Calculated properties

Bi₂O₂Se (bismuth oxyselenide) (I4/mmm) | HSE | calculated min. direct gap 2.20 eV
B₃BaIr₆ (P-6m2) | r²SCAN | mass density 14.15 g/cm3 | ΔE vs. competing phases 245 meV per atom | atomisation energy per atom 6.46 eV per atom | Fermi-level density of states 0.62 per eV per atom
AlTb (Pbcm) | r²SCAN | volume per atom 23.4 Å³/atom
LiRhIrSi2 (P4/nmm) | r²SCAN | volume per atom 15.6 Å³/atom
Ag₂LaSc (Fm-3m), (110) surface plane | GGA-PBE | work function Φ 2.98 eV
AsLaPd (P6₃/mmc), (10-12) surface plane | r²SCAN | surface energy σ 0.99 J m⁻²
Th2TlC2Te2 (C2/m), (001) surface | r2SCAN+rVV10 | work function Φ 3.65 eV
H₈Hf₅Sn₃ (P4/mmm) | r²SCAN | area-averaged γ of the equilibrium crystal shape (ECS) 0.67 J m⁻² | fraction of the Wulff shape covered by the predominant {hkl} family 58 % | flatness of the crystal's equilibrium form 3.44 | elongation of the equilibrium crystal shape 1 | particle sphericity from the Wulff construction 0.72 | formation energy ΔEf for a 5 nm crystallite -0.324 eV per atom